First-principles data

Compound	Space group	Case	Functional	Remark	Highest zone-center phonon frequency [cm-1]
Pb6HgSTe6	R3m	-	PBEsol	without LO-TO splitting	183
tetragonal Cu2HgI4	-	+1.5% uniaxial strain parallel to [001]	MACE-MPA-0+D3(BJ) (machine-learned potential)	without LO-TO splitting	140
Br3ClCs2Hg	Immm	+1% (100) biaxial strain	r2SCAN	without LO-TO splitting	184
CdGeAsSb	Cc	-1% biaxial strain in the (100) plane	PBEsol	without LO-TO splitting	257